| compound | case | theory | spin population summed over all Cd atoms [electrons] | spin population summed over all N atoms [electrons] | spin population summed over all Si atoms [electrons] |
|---|---|---|---|---|---|
| β-Si3N4 | Cd on the Si site, charge 0, spin 1, about Cs symmetry | r2SCAN on HSE06 geometries | 0.04 | 1.97 | -0.01 |